{"formula": "ScInAl2N4", "sg": "P-4m2", "case": "under biaxial strain of +2.4% in the (001) plane", "xc": "r2SCAN", "atomic volume [A^3/atom]": 12.8}
{"formula": "Na2CdSnS4", "sg": "I-4", "xc": "LDA", "remark": "doubtful: it includes the strain energy of another functional's geometry", "formation energy from the elements [eV per atom]": -0.84}
{"formula": "CuAl7", "sg": "Pmmm", "xc": "r2SCAN", "mass per unit volume [g/cm3]": 3.423, "mean nearest-neighbour (NN) spacing [Å]": 2.725, "lattice constant a [Å]": 2.818, "b-axis length [Å]": 3.884, "length of lattice vector c [Å]": 11.19, "average Cu-site bond length (12 nearest neighbors) [Å]": 2.746}
{"formula": "Pd3Al", "sg": "Pm-3m", "xc": "PBEsol", "density of states within about 0.2 eV of the Fermi energy [states/eV per atom]": 0.804, "average Fermi velocity [10⁵ m/s]": 3.526}
{"formula": "LaNiSi2", "sg": "R-3m", "xc": "MS1", "density of states within about 0.2 eV of the Fermi energy [states/eV per atom]": 0.380, "average Fermi velocity [10⁵ m/s]": 5.628}
{"formula": "Ta2Si", "sg": "I4/mcm", "case": "+2.4% biaxial strain in the (110) plane, other dimensions held", "xc": "optB86b-vdW", "density of states within about 0.2 eV of the Fermi energy [states/eV per atom]": 0.578}
{"formula": "ZrTaIr2", "sg": "Pm", "xc": "PBEsol", "compression modulus [GPa]": 237}
{"formula": "LiYTe2", "sg": "P-3m1", "xc": "PBEsol", "elastic modulus C13 [GPa]": 14.51, "elastic modulus C33 [GPa]": 63.01, "elastic modulus C44 [GPa]": 24.06, "Poisson's ratio from the Hill-averaged bulk and shear moduli": 0.213, "speed of sound (longitudinal, polycrystalline) [km s⁻¹]": 3.566, "transverse sound velocity vt of the polycrystalline aggregate [km s⁻¹]": 2.153}